* amorphous In-Ga-Zn-O (In:Ga:Zn = 2:3:1), O atom (neighbours Ga at 1.82 Å (which has 3 O), Zn at 1.97 Å (4 O), In at 2.26 Å (6 O); 1.74 Å from the defect) at an O vacancy (charge 0; the missing O was bonded to 1 In, 1 Ga and 1 Zn; nearest metals Ga at 1.4 Å, Zn at 2.0 Å, In at 2.0 Å, In at 3.3 Å and Zn at 3.4 Å): LAK with a full core hole on r2SCAN geometries (remark: such values missed their lab check; a learned potential made the glass) shift of the onset of the O K-edge absorption (relative to the same atom without the defect) 0.39 eV, shift of the centroid of the O K-edge absorption (relative to the same atom without the defect) 0.38 eV
* Ga₂O₃ in the amorphous state, O atom (neighbours Ga at 1.83 Å (which has 4 O), Ga at 2.01 Å (5 O), Ga at 2.10 Å (5 O); 2.22 Å from the defect) at an O vacancy (charge +2; the missing O was bonded to 3 Ga; nearest metals Ga at 1.8 Å, Ga at 2.5 Å, Ga at 2.5 Å, Ga at 2.5 Å and Ga at 3.1 Å): r2SCAN with a full core hole (remark: such values missed their lab check; a learned potential made the glass; includes a lasting rearrangement of the glass) shift of the onset of the O K-edge absorption (relative to the same atom without the defect) -0.24 eV, shift of the centroid of the O K-edge absorption (relative to the same atom without the defect) -0.56 eV